DFT (r2SCAN) gives orthorhombic Y4Au6SiGe in Fmm2 (remark: doubtful: the cell and its end members may not have kept one structure) an energy of mixing from Y2Au3Ge and Y2Au3Si in the Pmm2 structure of -1.009 meV/atom.